RuCp2 adsorbed on Ru(0001) precovered with 10.1 O per nm², 1.59 nm² cell; optB88-vdW//rev-vdW-DF2 (remark: the same calculation in rev-vdW-DF2 missed its lab check on clean surfaces; includes a transfer of charge that depends on the cell, and is probably overstated; it binds differently on the clean surface); ΔE_ads relative to the clean surface (positive = weaker adsorption): 0.04 eV
gas-phase dissociation SiH2(OMe)2 → SiH2(OMe) + OCH3; r2SCAN-D4//ωB97X-D3(BJ) (remark: not checked against measurements); bond dissociation energy at 0 K: 4.68 eV
α-cristobalite SiO₂(101) with 4.9 Si-CH₃ per nm² and adsorbed H₂O, adsorbed without dissociation, 0.61/nm²; RPBE-D3//r2SCAN+rVV10 (remark: not checked against measurements); adsorption energy (negative if bound): -0.34 eV
amorphous Al₂O₃ film with Mo(110) top and bottom electrodes and 6.2 × 10¹⁴ cm⁻² of extra oxygen, O atom (bonded to 3 Al at 1.77 to 2.07 Å; 1.7 Å from the defect's centre; 3.1 Å into the amorphous Al2O3 from the electrode's outer plane) at an O vacancy (3.9 Å into the amorphous Al2O3 from the electrode's outer plane) in a stack; r2SCAN (remark: one small model of the interface; the stack has a lower, rebuilt form; includes a wider rearrangement of the stack); net atomic charge of O from Bader analysis of the ground state: -1.72 e; electron gain on the core-hole atom in bands within about 1 eV of the Fermi level: 0.00
wurtzite Al₀.₆₇Sc₀.₃₃N alloyed with Ga at 25% of the cation sites, fully relaxed, single Al₂₀Sc₁₆Ga₁₂N₄₈ SQS, single domain; LDA (remark: the same calculation in r2SCAN+rVV10 missed its lab check); piezoelectric coefficient d33: 22.9 pm/V; piezoelectric coefficient d31: -8.5 pm/V; piezoelectric coefficient d15: -3.1 pm/V; thin-film piezoelectric coefficient d33,f along c, substrate-clamped: 11.73 pm/V
substitutional Cl at the O site in a-InGaZnO with In:Ga:Zn = 1:2:1, O site originally coordinated by three Zn (1.93, 1.94, 2.01 Å) and one Ga (2.02 Å), E_F at the CBM, referenced to ½Cl₂ and ½O₂; r2SCAN (remark: a learned potential made the glass; not checked against measurements; one site in one model; in a larger cell the conduction band may take its electrons); defect formation energy, q = -1: 3.06 eV
the reaction CHNH2* → CNH2* + H* on Si-terminated tetragonal MoSi2(112); harmonic transition-state theory on RPBE//rev-vdW-DF2; lg(k_rev/s⁻¹) at 300 °C, site-normalised, unit coverages: 3.2
amorphous In-Ga-Zn oxide (In:Ga:Zn = 3:1:2), In atom (bonded to 6 O; 2.63 Å from the defect) at an O vacancy (charge +2; the missing O was bonded to 3 In and 1 Zn; nearest metals Zn at 1.9 Å, In at 2.3 Å, In at 2.4 Å, In at 2.6 Å and In at 3.4 Å); r2SCAN (remark: not checked against measurements; a learned potential made the glass; includes a lasting rearrangement of the glass; without the cell's charged background, about 0.2 eV higher per unit of positive charge; with the core hole its sign may differ); initial-state In 1s binding energy relative to the average for indium in the defect-free film: -0.36 eV; initial-state In 1s core-level binding energy shift relative to the same atom in the defect-free structure: -0.38 eV
HF on Ge(100)-(2×1) where every dimer carries one SH on one atom and one H on the other, the SH always on the same side of the row, adsorbed without dissociation, 0.78/nm²; rev-vdW-DF2//r2SCAN+rVV10 (remark: not checked against measurements); adsorption energy (negative if bound): -0.48 eV
gas-phase reaction MoOF4 + HOSiH2OSiH2OH → MoO(OSiH2OSiH2OH)F3 + HF, second reactant: a molecular model of a pair of neighbouring silanols; surface modeled: silica; PBE0-D3(BJ)//ωB97X-D3(BJ) (remark: not checked against measurements; a proton relay through the neighboring OH wasn't searched, and can be far lower); Δ‡H at 298 K (singlet PES, referenced to separated reactants): -1.5 kJ/mol
Sn [I4₁/amd], glide by [100] on the (010) slip plane; r2SCAN (remark: not checked against measurements); unstable stacking fault energy γ_usf with relaxation only normal to the slip plane: 424 mJ/m²; normalized displacement at the GSFE curve maximum, with atoms relaxed only normal to the fault plane: 0.29; ideal shear strength (atoms relaxed only normal to the slip plane): 4.13 GPa
substitutional Cl at the O site in a-InGaZnO with In:Ga:Zn = 4:1:1, at an O site with original In–O bond lengths of 2.12, 2.15, 2.17 and 2.20 Å; DD-PBE0 (remark: a learned potential made the glass; not checked against measurements; one site in one model); reaction energy ΔE for V_O (charge 0) + ½Cl₂ → filled site (charge +1) with E_F at the conduction band minimum (negative if favourable): -1.35 eV; reaction energy ΔE for V_O (charge +2) + ½Cl₂ → filled site (charge +1) with E_F at the conduction band minimum (negative if favourable): -0.67 eV
β-Si₃N₄ [P6₃/m], carbon–vacancy complex (C_{Si}–v_{N}), charge 0, spin 1/2, on the N site with 3 Si at a mean 1.73 Å, about Cs symmetry, nucleus: N with 1 C at 1.46 Å and 2 Si at 1.76 to 1.78 Å, 1.46 Å from the atom with the most spin, mean of 2 alike; PBEsol on HSE06 geometries (remark: the sign means little, as η is near 1); ¹⁴N NQCC: -3.27 MHz
Al3Sc [Pm-3m], Hf on Al's site, rich limits set by the pure elements or spontaneous vacancies, ignoring other compounds; RPBE on r2SCAN geometries (remark: not checked against measurements); dissolution energy of Hf from bulk Hf (Al-rich): 1.09 eV; dissolution energy of Hf from bulk Hf (Sc-rich): 0.51 eV
(2×1)-reconstructed Si(100) surface with each dimer atom capped by one H, Cl atom (in Cl3Zr; bonded to Zr; one of 3 alike) of the adsorbed product of the step Si-H* + ZrCl4 → Si-ZrCl3* + HCl, adsorbate coverage of 0.85 per nm²; r2SCAN on r2SCAN+rVV10 geometries (remark: the product may have lower forms); Bader atomic charge q(Cl) in the electronic ground state: -0.60 e; final-state partial charge on Cl from Bader analysis, including the charge of the core hole: 0.08 e; increase in the adsorbate's Bader electron population with the core hole (an overestimate of the charge transfer): 0.32; max–min spread in initial-state Cl 2p3/2 chemical shifts among like atoms: 0.07 eV
monoclinic HfO₂, zirconium–hydrogen complex (Zr_{Hf}–Hᵢ), net spin moment: 0 μB for charge +1, 1 μB for charge 0; DD-r2SCAN (remark: one charge is never the lowest (negative U); from an extrapolated curve; such values missed their lab check); lattice relaxation energy in charge state 0, starting from the relaxed structure of charge state +1: 0.85 eV; Huang–Rhys factor for lattice relaxation after the charge-state change +1 → 0, evaluated in charge state 0: 18
adsorbed CH₃NH₂ on Al/Ni-terminated NiAl(110); rev-vdW-DF2 (remark: this method missed its lab check on binding energies); adsorption Gibbs free energy ΔG_ads(T, p) at T = 200 °C and p = 10 Pa, harmonic approximation: 0.17 eV; adsorption Gibbs free energy ΔG_ads(T, p) at T = 300 °C and p = 10 Pa, harmonic approximation: 0.41 eV; adsorption Gibbs free energy ΔG_ads(T, p) at T = 400 °C and p = 10 Pa, harmonic approximation: 0.65 eV
gaseous SiH2F(NsBu2), name: (di-sec-butylamino)fluorosilane; ωB97M-V without VV10//ωB97X-D3(BJ) (remark: not checked against measurements); mean static electronic polarisability: 19.5 Å3
monoclinic (P21/c) HfO2 with Ce on 6.25% of the cation sites, clamped to the polar phase's (001) plane at 0% biaxial strain, in its own lowest orientation, one quasi-random Hf30Ce2O64 cell; PBEsol (remark: not checked against measurements); shortest pseudocubic lattice parameter: 5.045 Å; second-longest pseudocubic lattice parameter: 5.247 Å; maximum pseudocubic lattice parameter: 5.284 Å
Mo monomer on Co(0001) with a quarter of the first-layer atoms replaced by Sn; RPBE (remark: the same calculation in r2SCAN+rVV10 missed its lab check on metal adatoms; the adatom is metastable, as it's lower once it enters or rearranges the surface; the added element's arrangement is assumed); adatom adsorption energy, E_ads = E(slab+atom) − E(slab) − E(atom): -3.314 eV
rutile TiO₂ with 1 Al_Ti and 1 H_i per 8-f.u. cell, lowest-energy configuration found, relaxed to zero stress, space group P1, ideal rutile axes with a ≤ b, single domain at 0 K and constant strain; LDA (remark: the same calculation in r2SCAN+rVV10 missed its lab check; undoped rutile TiO2 comes out much too soft); differential permittivity along c averaged over fields from −1 to +1 MV/cm: 117; field-induced polarization at 1 MV/cm along c (stiffer field polarity): 10.22 μC cm⁻²; energy-storage density W at E = 1 MV/cm (E ∥ c, stiffer polarity): 4.94 J/cm³; field-induced polarisation along c at 1 MV/cm, softer sense: 10.24 μC cm⁻²; energy storage density at 1 MV/cm in the softer direction along the c axis: 4.97 J/cm³
Hf₀.₅Zr₀.₅O₂:Ti (6.25 cat%) in the monoclinic P21/c phase, coherent with the (001) plane of the polar phase at +3% biaxial strain, in its own most stable orientation, one SQS supercell (Hf₁₅Zr₁₅Ti₂O₆₄); r2SCAN (remark: not checked against measurements); mean static k value at fixed strain: 20.8; static permittivity normal to the film at fixed strain, with its long axis in the film's plane and its twofold axis in the film's plane: 23.5; direction-averaged optical permittivity: 4.79; lowest principal static κ at fixed strain: 16.9; intermediate principal static dielectric constant (strain-clamped): 21.7; largest principal low-frequency dielectric constant, clamped (fixed strain): 23.8
single Mg-for-W substitution 3.1 Å under the terminating Si plane of tetragonal WSi₂(112); rev-vdW-DF2; height of Mg relative to the top atomic plane of the clean surface: -3.08 Å; Mg offset from the lattice site: 0.06 Å; nearest-neighbor Mg–Si distance: 2.63 Å; nearest-neighbor Mg–W distance: 3.14 Å; q_Bader(Mg): 1.53 e; largest atomic displacement in the host lattice: 0.26 Å
gamma-ZrH [P42/mmc]; RPBE + Boltzmann transport with electron-phonon scattering (remark: the same calculation in r2SCAN missed its lab check); electrical resistivity due to phonon scattering at 295 K, current along a: 37.5 uOhm cm; electrical resistivity due to phonon scattering at 295 K, current along c: 16.8 uOhm cm; electron-phonon resistivity ρ_e-ph at 295 K (inverse of the orientationally averaged conductivity): 26.6 uOhm cm; phonon-limited electron mean free path at 295 K, calculated as ρλ divided by the phonon-limited resistivity: 5.01 nm